First-principles data

LaScO3 in P-6m2, neutral O vacancy, 45-atom cell, from the pure elements by SevenNet-l3i5 (machine-learned potential) => defect formation energy 4.17 eV
monoclinic ordered In₀.₆₂₅Ga₀.₃₇₅P in Cm, neutral In vacancy defect (Vac_In) (site 3 of 5), 32-atom host supercell, chemical potentials taken from the elemental phases by vdW-DF-cx (remark: doubtful: it includes the strain energy of another functional's geometry) => defect formation energy 3.69 eV
monoclinic CaAg₈Zn₄ in C2/m, neutral Zn vacancy defect (Vac_Zn), 26-atom host supercell, chemical potentials taken from the elemental phases by PET-OMAD-S (machine-learned potential) => defect formation energy 1.06 eV
tetragonal V₃Mo₂Rh in P4/mmm, neutral vanadium vacancy defect (Va_V) (next to 4 Mo, 4 Rh and 6 V), 24-atom host supercell, chemical potentials taken from the elemental phases by PET-MAD-S 1.6 (machine-learned potential) => defect formation energy 2.71 eV
InGa5Al2Sb8 in P1, neutral Ga interstitial, 32-atom cell, from the pure elements by r2SCAN => defect formation energy 1.73 eV
trigonal Sc₂InAl₃N₆ in P3̄m1, neutral N self-interstitial (Nᵢ), 48-atom host supercell, chemical potentials taken from the elemental phases by LDA (remark: doubtful: it includes the strain energy of another functional's geometry) => defect formation energy 3.11 eV
tetragonal WMnPd₁₄ in P4/mmm, neutral Pd vacancy defect (Vac_Pd) (site 2 of 5), 32-atom host supercell, chemical potentials taken from the elemental phases by r²SCAN+rVV10 => defect formation energy 1.64 eV
AgBSe₂, neutral Se vacancy defect (Vac_Se) (4-fold site) in a sheet, 32-atom host supercell, chemical potentials taken from the elemental phases by LDA (remark: doubtful: it includes the strain energy of another functional's geometry) => defect formation energy 2.09 eV